First-principles data

HSE06 run on Ba7Fe(BO3)6 [R-3] finished: max. abs. magnetic moment per Fe atom (within atomic spheres) = 4.05 Bohr magnetons